Simulation summary

[rev-vdW-DF2//r²SCAN+rVV10] clean p(2×2)-reconstructed Ge(100) surface with asymmetric (buckled) dimers after uptake of 1.6 N atoms/nm², reaction 1/2 N2(g) → N(surface), surface area of 1.28 nm² per cell (remark: r2SCAN+rVV10 missed its lab check on metals; a rebuilt layer, which a real surface needn't reach): mean energy change of the reaction on going from zero to this coverage = 0.23 eV
[PBEsol on rescaled r²SCAN geometries] hexagonal NbSi2 in P6_222, free-standing (0001) slab, 0.22 nm thick,, 1 atomic layer, in a competing nonmagnetic state: ΔE per 3-atom cell with respect to the magnetic configuration with moments of up to 1.14 μB totalling 1.14 μB = 0.094 eV
[HSE06-D3(BJ)//r²SCAN+rVV10 with a CCSD(T) cluster correction] (101) surface of α-cristobalite SiO2 with 4.9 fluorine atoms per square nanometer, etch step (*O)2SiF2 + COF2(g) → (*O)SiF3 + *OCOF (COF2 breaking the Si-O back bond; once the site has reacted with 1 HF), simulation cell of 1.63 nm² (remark: not checked against measurements): energy change on adsorption of the intact reactant (negative if bound) = -0.22 eV, E(product) − E(separated reactants) = -0.10 eV
[r²SCAN+rVV10//rev-vdW-DF2] SiCl3CH3 adsorbed on the Si-terminated (112) surface of tetragonal MoSi2 (remark: the same calculation in rev-vdW-DF2 missed its lab check): adsorption energy ΔE_ads (exothermic negative) = -0.46 eV, formation energy with CH4(g), SiH4(g), HCl(g) and H2(g) as reference species = -2.95 eV
[r²SCAN] added molybdenum atom in amorphous SiO2 with OH/Si = 1/6, +3 charge state, Fermi level at the middle of the gap, averaged over supercells using the most stable site in each (remark: not checked against measurements; the glass is a bond-switching model; the glass settled further in some cells): dissolution energy relative to bulk Mo = 6.93 eV, solution energy relative to an isolated Mo atom = 1.32 eV
[B3LYP-D4/C-PCM] first transition state in the aqueous cleavage of the Si-C bond of SiF3-CH3 (a cluster model of a low-k organosilicate) by F⁻ with NH4⁺, 3 further explicit waters, etchant at 1 mol/L, its parts already together, associative path; at this point: Si-F forms: distance between the central Si and the leaving C = 1.819 Å, abs(ν_imag) = 32 cm^-1, silicon–fluorine separation along the forming bond = 2.826 Å, ∠(incoming group···central atom–leaving group) = 80 °
[r²SCAN+rVV10] clean (110) surface of molybdenum, tetrakis(dimethylamido)hafnium adsorbed on a full inhibitor layer of aniline (bound by aniline → C6H6N* + ½ H2; 2.6 per nm²), less one molecule per cell,, A = 1.54 nm² per cell (remark: not checked against measurements): energy of molecular adsorption, with negative values meaning bound = -1.11 eV
[r²SCAN+rVV10] wurtzite AlN with Sc on 41.7% of the cation sites, stress-free, one quasi-random Al28Sc20N48 cell, single domain (remark: uncertain, as one strain is very soft; functionals disagree widely): piezoelectric charge constant d33 = 41.0 pm/V
[r²SCAN-D4/SMD//B3LYP-D4 with no outer waters and a literature proton hydration energy] acid dissociation equilibrium [In(NH3)(H2O)5]³⁺ ⇌ [In(NH3)(OH)(H2O)4]²⁺ + H⁺ in water (remark: the same calculation in ωB97M-V/SMD missed its lab check; the method's mean absolute error on like measurements is 4.0 log units): acidity constant pK_a at 25 °C = 0.2
[rev-vdW-DF2] Al(C2H5)3F* + TiF3* ⟶ Al(C2H5)2F* + Ti(C2H5)F3* step at the Al-terminated γ-TiAl (110) slab (remark: this method puts whole depositions too far uphill): ΔE_rxn (species adsorbed separately) = -0.97 eV
[PBE0-D3(BJ)] gaseous MoO2Br: Mo–Br distance, centre to ligand = 2.402 Å, Mo–O distance, centre to ligand = 1.671 Å, intrinsic atomic orbital charge of the central Mo atom = 1.38 e, q(Mo) from Bader analysis, central atom = 2.10 e
[ωB97M-V//ωB97X-D3(BJ)] gas-phase cleavage of the parent ion AlCl2(OH2)⁺ into the fragment ion AlCl(OH2)⁺ and atomic Cl (remark: not checked against measurements): fragmentation energy at 0 K = 4.85 eV
[rev-vdW-DF2//r²SCAN+rVV10] Ru(0001) precovered with one monolayer of H in threefold fcc hollows, reaction MoO2Cl2 → MoO2Cl* + Cl*, A = 1.01 nm² per cell (remark: not checked against measurements): E(adsorbed products) − E(separated reactants), with the surface annealed = -0.13 eV
[scalar-relativistic ωB97M-V] pair of neutral Zn and Br atoms in vacuum, pair energy minus the sum of the isolated-atom energies, lowest state found (remark: not checked against measurements): interaction energy at a separation of 0.25 Å = 10657.7 eV, interaction energy at a separation of 0.3 Å = 6990.5 eV, interaction energy at a separation of 0.35 Å = 4620.2 eV, interaction energy at a separation of 0.4 Å = 3195.2 eV, interaction energy at a separation of 0.45 Å = 2297.6 eV, interaction energy at a separation of 0.5 Å = 1674.6 eV
[ωB97M-V//r²SCAN+rVV10] β-ZrF4(100) bearing one additional ZrF4 unit, reaction Zr* + 4 F* + 2 CH4(g) → ZrF2(CH3)2(g) + 2 HF(g) at the added Zr atom (originally bonded to 6 F), surface area of 1.54 nm² per cell (remark: r2SCAN+rVV10 missed its lab check on which materials etch): ΔE_rxn per atom removed (overall reaction) = 6.81 eV
[a collision-limit estimate on ωB97M-V//PBE0-D3(BJ) with Lindemann falloff] gas-phase reaction AlBrCl2 → AlCl2 + Br (remark: not checked against measurements): log k upper limit (base 10, k in s⁻¹) at 300 °C and 100 Pa N2 = -23.6